Simulation summary

1. Ta3N5 (Cmcm), Li on Ta's site, on the 4c site with 6 N neighbours at a mean 2.08 Å: DD-RSH-CAM (remark: this charge state isn't settled) nearest-neighbor Li-N distance (charge state +2) 2.00 angstrom, Li off-site displacement, q = +2 0.71 angstrom, nearest-neighbor Li-N distance (charge state +1) 2.08 angstrom, Li off-site displacement, q = +1 0.36 angstrom, nearest-neighbor Li-N distance (charge state -4) 2.08 angstrom, Li off-site displacement, q = -4 0.04 angstrom
2. wurtzite InN (P63mc), interstitial Li: DFT (r2SCAN) nearest-neighbor Li-N distance (charge state +1) 2.04 angstrom